Task: estimate the r2SCAN result for Co4NiCu3 [R-3m] (+1% biaxial strain in the (10-10) plane).
Answer: net moment 0.97 μB per atom

In experiments on AgKC2N2 (P-31c), the refractive index is 1.6035 (at 589 nm, greatest principal value).
Task: estimate the HSE06+BSE result for AgKC₂N₂ [R-3m].
Answer: binding energy of the lowest direct exciton 1.665 eV, energy of the lowest bright exciton 3.111 eV and refractive index at 589 nm with excitons 1.809

Task: estimate the LDA result for InCs₃Br₆ [Fm-3m] (remark: doubtful: it includes the strain energy of another functional's geometry).
Answer: energy of formation -1.65 eV per atom

Q: What does TM give for PbIn₂Zr₅ [I4/mmm]?
A: The density of states within about 0.2 eV of the Fermi level is 0.887 states/eV per atom.

Task: estimate the HSE06+D3 result for InLuCl₂Br₄ [C2].
Answer: density 4.318 g/cm³, mean distance to the nearest neighbour 2.625 Å, lattice constant a 6.889 Å, lattice constant b 11.63 Å, lattice constant c 6.887 Å and β of the conventional cell 108.5 °

Task: estimate the r2SCAN result for BaCa2Cu2Al2 [R-3m].
Answer: density 3.413 g/cm³, mean distance to the nearest neighbour 2.848 Å, lattice constant a 4.417 Å, lattice constant c 34.43 Å and mean distance from the Al site to its 3 nearest neighbours 2.550 Å

Q: What does PBEsol give for CrCs₄GeBr₁₂ [R-3m]?
A: The energy of formation is -1.31 eV per atom.

Q: What does r2SCAN give for Cd₈SeTe₇ [Pmm2] (remark: doubtful: two programs disagree under PBEsol)?
A: The volume is 34.4 Å³ per atom.

Task: estimate the PBEsol result for InRhZrMg [F-43m].
Answer: calculated smallest direct gap 1.145 eV

Task: estimate the PBEsol result for TiCu₂MgTe₄ [I-42m].
Answer: shear modulus (Hill average) 11.28 GPa, Young's modulus (Hill average) 31.58 GPa, elastic constant C11 63.53 GPa, elastic constant C12 47.61 GPa and elastic constant C13 46.46 GPa

Q: What does r2SCAN give for TiRu6Si5 [Cmmm]?
A: The energy of formation is -0.75 eV per atom.

Task: estimate the WC result for ZrHfC₂ [P-6m2] (remark: doubtful: it includes the strain energy of another functional's geometry).
Answer: energy relative to the P63/mmc order 5.548 meV/atom